First-principles data

alpha-quartz silica [P3<sub>2</sub>21], arsenic on the silicon site paired with nitrogen on the oxygen site, C1 geometry, q = +1; PBEsol at r2SCAN's lattice; nitrogen–silicon bond distance in the defect center: 1.758 Å